rVV10 gives CH3F2NOS [P-1] (at a pressure of 1 GPa) a volume of 10.4 Å³/atom.

HSE gives Bi5 In1 Ta3 [P6/mmm] ((10-10) plane strained biaxially by -3%, remaining dimensions unchanged) a calculated band gap of 0.00 eV.

SCAN gives Fe3 Ta2 Zr1 [P4/mmm] a net magnetic moment of 0.38 μB/atom.

PET-OMAD-S (machine-learned potential) predicts that Ge2 Hf1 Ta1 V2 [P4mm] has an elastic constant C11 of 200.2 GPa, an elastic constant C12 of 201.4 GPa, an elastic constant C13 of 101.9 GPa, an elastic constant C33 of 329.6 GPa and an elastic constant C44 of 83.58 GPa.